{"compound": "Na3YF8", "space_group": "Immm", "method": "r2SCAN", "minimum Y–F interatomic distance [Å]": 2.26, "minimum Na–F interatomic distance [Å]": 2.36}
{"compound": "InAgPt2", "space_group": "P4/mmm", "method": "r2SCAN", "minimum Pt–Ag interatomic distance [Å]": 2.84, "minimum Pt–In interatomic distance [Å]": 2.84}
{"compound": "Ra2BiO4", "space_group": "I4/mmm", "method": "r2SCAN", "minimum Bi–O interatomic distance [Å]": 2.20, "minimum Ra–O interatomic distance [Å]": 2.67}
{"compound": "Cu2TlK2Cl6", "space_group": "C2/m", "method": "r2SCAN+U+rVV10", "minimum Cu–Cl interatomic distance [Å]": 2.19, "minimum Tl–Cl interatomic distance [Å]": 3.09, "minimum K–Cl interatomic distance [Å]": 3.12}
{"compound": "Y11Mn12C18", "space_group": "I-43m", "method": "r2SCAN", "nearest-neighbour C–C distance [Å]": 1.40, "minimum Mn–C interatomic distance [Å]": 1.86, "minimum Y–C interatomic distance [Å]": 2.52, "minimum Y–Mn interatomic distance [Å]": 2.98}
{"compound": "HgLiSBr", "space_group": "Pmma", "method": "r2SCAN+rVV10", "minimum Hg–S interatomic distance [Å]": 2.36, "minimum Li–S interatomic distance [Å]": 2.45, "minimum Li–Br interatomic distance [Å]": 2.47}
{"compound": "Pu2MnBa3O9", "space_group": "P321", "method": "r2SCAN+U", "minimum Pu–O interatomic distance [Å]": 2.11, "minimum Mn–O interatomic distance [Å]": 2.12, "minimum Ba–O interatomic distance [Å]": 2.89}
{"compound": "calcium oxalate (CaC2O4)", "space_group": "C2/m", "method": "r2SCAN", "minimum C–O interatomic distance [Å]": 1.24, "minimum Ca–O interatomic distance [Å]": 2.33}
{"compound": "TiCuCsSe3", "space_group": "P21/m", "method": "r2SCAN+rVV10", "minimum Cu–Se interatomic distance [Å]": 2.39, "minimum Ti–Se interatomic distance [Å]": 2.49, "minimum Cs–Se interatomic distance [Å]": 3.51}
{"compound": "C12H12N2S2", "space_group": "P21", "method": "r2SCAN+rVV10", "minimum C–H interatomic distance [Å]": 1.08, "minimum C–N interatomic distance [Å]": 1.28, "nearest-neighbour C–C distance [Å]": 1.37, "minimum C–S interatomic distance [Å]": 1.71}
{"compound": "alpha-lithium antimonide", "method": "r2SCAN", "nearest-neighbour Li–Li distance [Å]": 2.70, "minimum Li–Sb interatomic distance [Å]": 2.70}
{"compound": "NbCuIn", "space_group": "I4mm", "method": "r2SCAN", "minimum Nb–Cu interatomic distance [Å]": 2.72, "minimum Cu–In interatomic distance [Å]": 2.74}